Ca6SbP5 (P31m) / PET-OMat-S (machine-learned potential) / B_0 48 GPa
VMoSi4 (Cmme) / HSE / B_0 212 GPa
YSc3Al4 (Im-3m) / GGA-PBEsol / B_0 76 GPa
AsSeCl (P63mc) / DFT-LDA / B_0 34 GPa
AlFeNi2C (P4/mmm) / SevenNet-l3i5 (machine-learned potential) / B_0 224 GPa
Y2TiInN (P4/mmm) / SevenNet-0 (machine-learned potential) / B_0 101 GPa
RbScHgF6 (P312) / SOGGA / B_0 27 GPa
La3RhPt2In3 (P-62m) / GGA-PBEsol / B_0 97 GPa